r²SCAN+rVV10 predicts that K2ThS3 (C2/m) has an average K Bader charge of 0.81 e, an average Th Bader charge of 2.37 e and an average S Bader charge of -1.33 e.
r2SCAN meta-GGA predicts that Na2RhO2F (P-3m1) has an average Na Bader charge of 0.88 e, an average Rh Bader charge of 1.27 e, an average O Bader charge of -1.07 e and an average F Bader charge of -0.89 e.
r2SCAN meta-GGA predicts that ThCr2Si2-type TlCo2S2 (I4/mmm) has an average Tl Bader charge of 0.63 e, an average Co Bader charge of 0.66 e and an average S Bader charge of -0.98 e.
r2SCAN meta-GGA gives Sr2Ni5Cu5 (Pmmm) an average Sr Bader charge of 1.32 e, an average Ni Bader charge of -0.31 e and an average Cu Bader charge of -0.22 e.
r2SCAN meta-GGA gives Ba2CuGa4Ge3 (P-4m2) an average Ba Bader charge of 1.24 e, an average Cu Bader charge of -0.40 e, an average Ga Bader charge of -0.02 e and an average Ge Bader charge of -0.66 e.
r2SCAN meta-GGA gives Rb2PdH4 (P42/mnm) an average Rb Bader charge of 0.82 e, an average Pd Bader charge of -0.09 e and an average H Bader charge of -0.39 e.
r2SCAN meta-GGA gives Ca2Au3Sn5 (Cmc21) an average Ca Bader charge of 1.41 e, an average Au Bader charge of -1.17 e and an average Sn Bader charge of 0.14 e.
r2SCAN meta-GGA predicts that LaAgGa6 (P4/mmm) has an average La Bader charge of 1.48 e, an average Ag Bader charge of -0.57 e and an average Ga Bader charge of -0.15 e.
r2SCAN meta-GGA predicts that AmCmV2O8 (I-4m2) has an average Am Bader charge of 2.23 e, an average Bader charge of Cm of 2.23 e, an average V Bader charge of 2.26 e and an average O Bader charge of -1.12 e.
r2SCAN meta-GGA gives LuCo3 (R-3m) an average Lu Bader charge of 1.49 e and an average Co Bader charge of -0.50 e.
r2SCAN meta-GGA gives ScCr2Pd9 (P4/mmm) an average Sc Bader charge of 1.67 e, an average Cr Bader charge of 1.01 e and an average Pd Bader charge of -0.41 e.
r2SCAN meta-GGA gives Sr3Au2Ga9 (Immm) an average Sr Bader charge of 1.34 e, an average Au Bader charge of -0.96 e and an average Ga Bader charge of -0.23 e.